Computed values

DFT-HSE06 run on monoclinic LiWBr6 [C2/m] finished: calculated min. direct gap = 1.39 eV